Computed values

crystal & space group & case & functional & average bond length from Sb to its 6 closest atoms [Å] & average bond length from As to its 6 closest atoms [Å] \\
\hline
InGaAl2Sb2As2 & P2 & 1 + 1 superlattice & r²SCAN & 2.959 & 2.831 \\